Simulation summary

ωB97M-V/C-PCM//B3LYP-D4 with no outer waters and a literature proton hydration energy predicts that the aqueous equilibrium [V(H2O)6]²⁺ ⇌ [V(OH)(H2O)5]⁺ + H⁺ (remark: the same calculation in ωB97M-V/SMD missed its lab check) has a pKa (25 °C) of 9.9.
ωB97M-V/SMD//B3LYP-D4 with 12 explicit outer waters gives the acid dissociation [Ca(OH)(H2O)6]⁺ ⇌ [Ca(OH)2(H2O)5] + H⁺ in water (remark: this method missed its lab check; the method's mean absolute error on like measurements is 1.6 log units) a pKa (25 °C) of 13.4 and a standard reaction Gibbs energy at 25 °C of 76.5 kJ mol⁻¹.
ωB97M-V/SMD//B3LYP-D4 with 12 explicit outer waters predicts that the aqueous equilibrium [PbCl2(H2O)] + H2O ⇌ [PbCl2(OH)(H2O)]⁻ + H⁺ (remark: this method missed its lab check; the method's mean absolute error on like measurements is 1.6 log units) has a pKa (25 °C) of 6.7 and a standard reaction Gibbs energy at 25 °C of 38.0 kJ mol⁻¹.
PBE0-D3(BJ)/SMD//B3LYP-D4 with no outer waters and a literature proton hydration energy predicts that the aqueous equilibrium [Cu(H2O)6]²⁺ ⇌ [Cu(OH)(H2O)5]⁺ + H⁺ (remark: the same calculation in ωB97M-V/SMD missed its lab check; the method's mean absolute error on like measurements is 4.1 log units) has a pKa (25 °C) of 5.7.
ωB97M-V/C-PCM//B3LYP-D4 with no outer waters and a literature proton hydration energy gives H⁺ release by C6H6NO2⁺ in water to form its conjugate base C6H5NO2 (ligand, in any protonation state: picolinate) (remark: the same calculation in ωB97M-V/SMD missed its lab check) a pKa (25 °C) of -1.8.
PBE0-D3(BJ)/SMD//B3LYP-D4 with 12 explicit outer waters predicts that the acid dissociation [Ni(HO2)(H2O)5]⁺ ⇌ [Ni(HO2)(OH)(H2O)4] + H⁺ in water (ligand, in any protonation state: peroxide) (remark: the same calculation in ωB97M-V/SMD missed its lab check; the method's mean absolute error on like measurements is 2.2 log units) has a pKa (25 °C) of 6.6.
r2SCAN-D4/SMD//B3LYP-D4 with 12 explicit outer waters predicts that the acid dissociation [ZrF3(OH)(H2O)4] ⇌ [ZrF3(OH)2(H2O)]⁻ + H⁺ + 2 H2O in water (remark: the same calculation in ωB97M-V/SMD missed its lab check; the method's mean absolute error on like measurements is 2.6 log units) has a pKa (25 °C) of 2.8.
PBE0-D3(BJ)/SMD//B3LYP-D4 with no outer waters and a literature proton hydration energy gives the loss of H⁺ from C9H7NO to give C9H6NO⁻ in water (ligand, in any protonation state: 8-hydroxyquinolinate) (remark: the same calculation in ωB97M-V/SMD missed its lab check; the method's mean absolute error on like measurements is 3.8 log units) a pKa (25 °C) of 16.2.
r2SCAN-D4/SMD//B3LYP-D4 with 12 explicit outer waters gives the formation of [SiF3(OH)2]⁻ from aqueous [SiF3(OH)(H2O)2] with release of H2O and H⁺ (remark: the same calculation in ωB97M-V/SMD missed its lab check; the method's mean absolute error on like measurements is 2.6 log units) a pKa (25 °C) of 0.0.
r2SCAN-D4/SMD//B3LYP-D4 with 12 explicit outer waters predicts that the formation of [Zn(OH)3(H2O)]⁻ from aqueous [Zn(OH)2(H2O)3] with release of H2O and H⁺ (remark: the same calculation in ωB97M-V/SMD missed its lab check; the method's mean absolute error on like measurements is 2.6 log units) has a pKa (25 °C) of 7.9.
r2SCAN-D4/SMD//B3LYP-D4 with no outer waters and a literature proton hydration energy gives the aqueous equilibrium [Co(OH)(H2O)5]⁺ ⇌ [Co(OH)2(H2O)4] + H⁺ (remark: the same calculation in ωB97M-V/SMD missed its lab check; the method's mean absolute error on like measurements is 4.0 log units) a pKa (25 °C) of 12.7.
ωB97M-V/SMD//B3LYP-D4 with 12 explicit outer waters predicts that the aqueous equilibrium [Cu(NH3)(H2O)4]²⁺ ⇌ [Cu(NH3)(OH)(H2O)3]⁺ + H⁺ (remark: this method missed its lab check; the method's mean absolute error on like measurements is 1.6 log units; a structure keeps a stray imaginary mode) has a pKa (25 °C) of 6.1 and a standard reaction Gibbs energy at 25 °C of 34.7 kJ mol⁻¹.